Calculations on tetragonal MgHgS2 [P-4m2, No. 115] with PBEsol yield a hole effective mass m_h* harmonically averaged over directions of 0.339 m0, a G_H of 16.69 GPa, a modulus of elasticity (Hill average) of 45.74 GPa, a c11 of 90.07 GPa and a c12 of 38.80 GPa. With PBE, we obtain for Sc2InAlN4 [Pmmm] a hole effective mass m_h* harmonically averaged over directions of 0.345 m0. Calculations on orthorhombic Sr2HfTiO6 [Amm2, No. 38] (+2.4% [001]/[100] shear strain) with PBE (remark: doubtful) yield a hole effective mass m_h* harmonically averaged over directions of 1.348 m0. With PBE, we obtain for tetragonal Pb2ZrTiO6 [P4/mmm, No. 123] (external pressure of 12 GPa) a hole effective mass m_h* harmonically averaged over directions of 0.429 m0. Calculations on Sc3InN4 [Pm-3m] (-2.4% biaxial strain in the (001) plane, other dimensions held) with PBE yield a hole effective mass m_h* harmonically averaged over directions of 0.529 m0, an E_strain of 21.71 meV/atom and an average in-plane stress (σ_xx + σ_yy)/2 (tensile > 0) of -12.70 GPa. Calculations on orthorhombic LaNbO4 [Cmmm, No. 65] with PBEsol yield a hole effective mass m_h* harmonically averaged over directions of 1.311 m0. With rev-vdW-DF2, we obtain for trigonal S [P3221, No. 154] (under biaxial strain of +0.75% in the (0001) plane) a hole effective mass m_h* harmonically averaged over directions of 1.567 m0, an E_strain of 0.094 meV/atom and an average in-plane stress (σ_xx + σ_yy)/2 (tensile > 0) of 0.180 GPa. With LAK, we obtain for monoclinic Mo2SSe2Te [P21/m, No. 11] (under biaxial strain of +1.2% in the (001) plane) a hole effective mass m_h* harmonically averaged over directions of 0.986 m0.